First-principles data

Crystal	Space group	Case	Functional	Remark	Result
Sc5AgGa2	I4/mcm, No. 140	-	r²SCAN	-	worst-axis resistivity scaling figure of merit ρ_0 × λ 36.2 ×10⁻¹⁶ Ω m²
LiBaAgAs2	I-4m2, No. 119	-	r²SCAN	-	α_s (opaque sample) 63 %; daylight transmission at 10 nm thickness 36 %; spectral width of the hyperbolic regime 0.00 eV; average interband ε₂ between 800 and 2500 nm 7.5
Nd2ONBr	P3m1, No. 156	-	r²SCAN	-	mean Bader effective charge Q_B of Nd 1.98 e; mean Bader effective charge Q_B of O -1.40 e; mean Bader effective charge Q_B of N -1.77 e; mean Bader effective charge Q_B of Br -0.80 e
In6SnBi	P4/mmm, No. 123	-	r²SCAN	-	imaginary dielectric function ε_2 (interband only) at 3 eV 7.7; imaginary dielectric function ε_2 (interband only) at 5 eV 1.5
NaAg2EuF8	I422, No. 97	-	HSE	-	computed electronic band gap 2.82 eV
C3H18N9O8Ta	Pc, No. 7	-	r2SCAN+rVV10	-	computed smallest valence-to-conduction band separation at the same k-point 4.06 eV; computed E_gap with SO coupling 4.02 eV
Ce3MnBi5	P6_3/mcm, No. 193	-	r2SCAN+rVV10	-	Re ε_r at 633 nm wavelength 2.9; imaginary part of the dielectric constant at a wavelength of 633 nm 22
RbMnICl2	P2_1/m, No. 11	-	r2SCAN+U+rVV10	-	4p orbital population per Rb atom (occupied states) 6.0; occupied Rb 4p band center relative to the valence band maximum -9.14 eV; 3d orbital population per Mn atom (occupied states) 5.2; occupied Mn 3d band center relative to the valence band maximum -2.74 eV; 5p orbital population per I atom (occupied states) 5.6; occupied I 5p band center relative to the valence band maximum -0.63 eV
W2CoIr	P4/mmm, No. 123	-	r²SCAN	-	volume 14.1 A^3/atom
ScMgPt2	P4/mmm, No. 123	-	r²SCAN	-	volume 16.6 A^3/atom
La4Rh2Zn5	P2/m, No. 10	-	r²SCAN	-	DOS(E_F) 0.72 per eV per atom
Rb2NaVSe4	Fddd, No. 70	-	r2SCAN+rVV10	-	distance between the nearest vanadium and selenium atoms 2.29 Å; distance between the nearest sodium and selenium atoms 2.80 Å; distance between the nearest rubidium and selenium atoms 3.44 Å
KCu2TcCl8	P-1, No. 2	-	r2SCAN+U+rVV10	-	mean Bader effective charge Q_B of K 0.88 e; mean Bader effective charge Q_B of Cu 0.83 e; mean Bader effective charge Q_B of Tc 1.71 e; mean Bader effective charge Q_B of Cl -0.53 e
Ruddlesden-Popper Sr3Co2O7	-	-	r2SCAN+U	-	3d orbital population per Co atom (occupied states) 6.7; mean energy of the filled cobalt 3d states measured from the Fermi level -5.18 eV; 2p orbital population per O atom (occupied states) 5.1; mean energy of the filled oxygen 2p states measured from the Fermi level -2.40 eV
HfZrPt4Al2	P-6m2, No. 187	-	r²SCAN	-	N(E_F) with SOC 0.45 per eV per atom; cohesive energy E_c including the spin-orbit interaction 6.15 eV per atom
Zr2VSe4	C2/m, No. 12	-	r²SCAN	-	largest sphere-integrated spin magnetic moment 2.20 μ_B
La2Ni3Al9	C2/c	-	r²SCAN	-	worst-axis resistivity scaling figure of merit ρ_0 × λ 47.3 ×10⁻¹⁶ Ω m²
V4Ru5Pd	P4/mmm, No. 123	-	r²SCAN	metallic, and in good metals electrons carry most of the heat	Pugh's ratio B/G 2.78; longitudinal sound velocity v_L 6.05 km s⁻¹; transverse speed of sound 2.98 km s⁻¹; average sound velocity 3.35 km s⁻¹; θ_Debye 417 K; κ_L,min 1.2 W/m-K
MgAl3	Pm-3m	-	r²SCAN	-	ΔE_f 0.01 eV per atom
VMnB4	P6/mmm	-	r²SCAN	-	magnitude of the Mn quadrupole coupling constant 19.6 MHz; highest NQR transition frequency for Mn 5.87 MHz; zz component of the B electric-field-gradient tensor in its principal axis system 0.66 ×10²¹ V/m²; η of the EFG at B 0.00; magnitude of the B quadrupole coupling constant 0.651 MHz; highest NQR transition frequency for B 0.326 MHz
YCo2RuGa4	R-3m	99Ru Mössbauer spectrum	r²SCAN	-	Ru isomer shift relative to Ru metal -0.51 mm/s; ruthenium nuclear quadrupole coupling e²Qq -0.25 mm/s; zz component of the Ru electric-field-gradient tensor in its principal axis system -3.27 ×10²¹ V/m²; η of the EFG at Ru 0.18
BaIn6	Cmcm, No. 63	-	r²SCAN	-	unscreened plasma energy of the conduction electrons 3.16 eV; lowest bare plasma energy over all polarisations 2.62 eV; energy of the lowest-lying plasmon 10.77 eV; localized surface plasmon resonance quality factor −ε_1/ε_2 at 633 nm 0.28; α_s (opaque sample) 33 %; daylight transmission at 10 nm thickness 15 %
Zr2PdPtCu2Al2	P-4m2, No. 115	-	r²SCAN	-	unscreened plasma energy of the conduction electrons 3.31 eV; lowest bare plasma energy over all polarisations 3.25 eV; energy of the lowest-lying plasmon 14.90 eV; α_s (opaque sample) 49 %; daylight transmission at 10 nm thickness 32 %; spectral width of the hyperbolic regime 0.00 eV
Ta8Nb3W2	P-1, No. 2	-	r²SCAN	-	N(E_F) with SOC 1.05 per eV per atom; cohesive energy E_c including the spin-orbit interaction 7.30 eV per atom
Cu4AlS4	I-42m, No. 121	-	r²SCAN	-	3d orbital population per Cu atom (occupied states) 9.7; mean energy of the filled copper 3d states measured from the Fermi level -2.25 eV; 3p orbital population per Al atom (occupied states) 1.9; 3p orbital population per S atom (occupied states) 4.9; mean energy of the filled sulfur 3p states measured from the Fermi level -4.08 eV
PtRh3Se8	C2/m, No. 12	-	r2SCAN+rVV10	-	imaginary dielectric function ε_2 (interband only) at 0.5 eV 27; imaginary dielectric function ε_2 (interband only) at 0.75 eV 33; imaginary dielectric function ε_2 (interband only) at 1 eV 36; imaginary dielectric function ε_2 (interband only) at 1.25 eV 17; imaginary dielectric function ε_2 (interband only) at 1.5 eV 15; imaginary dielectric function ε_2 (interband only) at 2 eV 16
Mg3NiRu2Sn3	P-62m, No. 189	-	r²SCAN	-	3d orbital population per Ni atom (occupied states) 9.1; mean energy of the filled nickel 3d states measured from the Fermi level -1.67 eV; 4d orbital population per Ru atom (occupied states) 7.8; mean energy of the filled ruthenium 4d states measured from the Fermi level -1.90 eV; 5s orbital population per Sn atom (occupied states) 1.5; mean energy of the filled tin 5s states measured from the Fermi level -7.91 eV
C16H8F8I4S2	P-1	-	r2SCAN+rVV10	-	mean atoms-in-molecules (AIM) basin volume for C 9.1 Å³; mean atoms-in-molecules (AIM) basin volume for H 6.2 Å³; mean atoms-in-molecules (AIM) basin volume for S 23.5 Å³; mean atoms-in-molecules (AIM) basin volume for I 42.2 Å³; mean atoms-in-molecules (AIM) basin volume for F 15.7 Å³
Mg8PdCu2	C2/m, No. 12	-	r²SCAN	-	mean Bader effective charge Q_B of Mg 1.39 e; mean Bader effective charge Q_B of Pd -4.11 e; mean Bader effective charge Q_B of Cu -3.51 e
SrCePd2Sn4	Amm2, No. 38	-	r²SCAN	-	N(E_F) with SOC 0.38 per eV per atom
La6PtSe3S2	C2/m, No. 12	-	r2SCAN+rVV10	-	dip position in the reflection spectrum 530 nm; reflectance R(λ_dip) 13 %
Sr3LaMn2W2O12	P2_1, No. 4	-	r2SCAN+U shifted to the HSE06 gap	-	zero-frequency electronic refractive index 2.24; electronic contribution to the dielectric constant 5.00; refractive index n (λ = 589 nm) 2.40; optical anisotropy Δn in the long-wavelength limit 0.042; birefringence at a wavelength of 589 nm 0.122; direct absorption edge (α = 1 μm⁻¹) 2.03 eV